DFT results

[CHGNet 0.3.0+D3(BJ) (machine-learned potential)] FeCe2KO6 in R-3 (remark: without LO-TO splitting): highest optical phonon frequency at Γ = 654 cm-1
[r2SCAN] nickelous oxide in R-3m, -2.25% uniaxial strain along [11-20]: magnetic moment = 0.00 Bohr magnetons per atom